Computed values

1. KSbCl4 in P2/c, no. 13: DD-r²SCANH with spin-orbit coupling calculated bandgap energy 5.15 eV